Computed values

Mg1 Nd2 O2 Se2 (#137) / DFT (PBE) / E_f: -2.46 eV per atom
Br1 Cl3 O4 U2 (#12) / r2SCAN+U / E_f: -2.44 eV per atom
Ag2 Ba1 C3 S2 (#164) / r2SCAN+rVV10 / E_f: -0.61 eV per atom
NaOH·3H2O (#8) / r2SCAN+rVV10 / E_f: -1.17 eV per atom